DFT results

- BaSrTiSnO$_6$ (space group No. 82): PBEsol (remark: doubtful: the cell and its end members may not have kept one structure) energy of mixing from Sr2TiSnO6 and Ba2TiSnO6 in the I4/m structure 10.79 meV/atom